DFT results

| Crystal | Space group | Functional | Mean Rh Bader volume [Å3] | Mean Ag Bader volume [Å3] | Mean Zn Bader volume [Å3] |
|---|---|---|---|---|---|
| Zn3AgRh2 | No. 123 | DFT-r2SCAN | 16.5 | 17.2 | 11.2 |